[rMS-RPBEl] monoclinic rubidium silver sulfide RbAgS3 (space group #15): calculated minimum direct band gap = 2.076 eV
[BEEF-vdW] orthorhombic Mn6Co5Ni intermetallic (space group #71), (001) face, 18.0 Å film (remark: doubtful: it includes the strain energy of another functional's geometry): E_surf = 2.5 J/m^2
[PBEsol] magnesium cadmium oxide MgCd4O5, (001)-oriented slab, about 9 Å thick, with Zn for the outermost Cd: calculated energy band gap = 0.5 eV
[r2SCAN+rVV10] orthorhombic niobium vanadium oxide NbVO5 (space group #31) (remark: doubtful: the cell and its end members may not have kept one structure): E_mix (ref. V2O5 and Nb2O5, both Pmmn) = 21.05 meV per atom
[r2SCAN+D3(BJ)] ZrPt4S5Se5 (space group Cm), sheet, 1 layer (remark: doubtful): E_vac − E_VBM = 6.0 eV
[rVV10] trigonal W2V2S5Se3 (space group #156), neutral vanadium vacancy defect (next to 6 S), 36-atom cell: density of states N(E) averaged over approximately EF ± 0.4 eV = 0.248 states/eV per atom, maximum local spin moment = 0.827 μB
[SCAN+rVV10] triclinic barium bismuth fluoride BaBi2F12 (space group #2), neutral F vacancy defect (site 3 of 6), 30-atom cell: calculated maximum gap around the Fermi energy = 3.678 eV, calculated HOMO-LUMO gap = 0.764 eV
[PBEsol] NbMoN (space group P3m1), Pb substituting for Nb, 1 in 9: substitutional energy = 3.5 eV
[HSE12s] trigonal barium platinum bismuth oxide BaPtBiO6 (space group #149) (remark: doubtful: the cells may differ in a second way, such as a distortion that only some of them made, so their differences needn't come from the stated change): density of states N(E) averaged over approximately EF ± 0.4 eV = 0.583 states/eV per atom
[optB88-vdW] orthorhombic Ti3Ga intermetallic (space group #59), (100) face, 9.2 Å film: E_vac − EF = 4.0 eV
[BLYP] orthorhombic Ca2Zn3InGa4 intermetallic (space group #21), Hf atom occupying a Ca lattice site, 1 in 6: density of states N(E) averaged over approximately EF ± 0.4 eV = 0.279 states/eV per atom
[HSE06] orthorhombic CdHg2STe2 (space group #44), (100) face, 6.7 Å film: calculated energy band gap = 1.3 eV
[r2SCAN] Mo2CoNi (space group I4/mmm), neutral B interstitial, 32-atom cell, from the pure elements: defect formation energy = 0.3 eV
[rMS-RPBEl] calcium yttrium telluride CaY2Te3, (010)-oriented slab, about 9 Å thick: density of states N(E) averaged over approximately EF ± 0.2 eV = 0.457 states/eV per atom
[WC] RhCo3Al4 (space group P4/mmm), Ru substituting for Rh, 1 in 4: density of states N(E) averaged over approximately EF ± 0.4 eV = 0.415 states/eV per atom
[r2SCAN+rVV10] tetragonal francium silver gold chloride Fr2AgAuCl6 (space group #139): orientationally averaged effective hole mass (harmonic average) = 0.576 mₑ
[optB88-vdW] rhombohedral Sc4AgZn2Al intermetallic (space group #166), neutral Sc-on-Al antisite defect, 32-atom cell, from the pure elements (remark: doubtful: it includes the strain energy of another functional's geometry): defect formation energy = 1.8 eV
[r2SCAN+SOC] MgZrPdCu (space group F-43m), (110) surface, 13.6 Å film (remark: doubtful: it includes the strain energy of another functional's geometry): E_surf = 1.5 J/m^2
[PET-OMat-S (machine-learned potential)] cubic Pt7Cu intermetallic (space group #225), Cd atom occupying a Cu lattice site, 1 in 4: substitutional energy = -0.3 eV
[r2SCANh] Ta2VO6 (space group P42/mnm), Mo substituting for V, 1 in 4 (remark: not the ground state): calculated maximum gap around the Fermi energy = 0.803 eV, calculated HOMO-LUMO gap = 0.803 eV, total spin moment ms of the cell = 11 μB, maximum local spin moment = 2.310 μB
[r2SCAN] tetragonal Zn2GeSiAs4 (space group #121), Ga atom occupying a Si lattice site, 1 in 4: calculated HOMO-LUMO gap = 0.000 eV
[HSE06] rhombohedral calcium manganese tin oxide CaMn2SnO6 (space group #146), Mg atom occupying a Mn lattice site (site 2 of 2), 1 in 8: unit cell dimension a = 5.248 angstrom, unit cell dimension c = 14.48 angstrom, ⟨d⟩ from the doped site to its 6 NNs = 2.172 angstrom, relative change in mean atomic volume = -0.917 %
[PBEsol] orthorhombic zirconium titanium germanide ZrTi5Ge3 (space group #38): average volume per atom = 17 Å^3/atom
[SCAN+rVV10] cubic CoAsTe (space group #198), (001) face, 11.8 Å film (remark: doubtful: it includes the strain energy of another functional's geometry): E_surf = 1.1 J/m^2